TiZrTe$_{4}$ (P2/m, No. 10), -1.2% [010] uniaxial strain by rev-vdW-DF2 → energy relative to the unstrained structure 0.835 meV/atom, uniaxial stress (tension positive) -0.841 GPa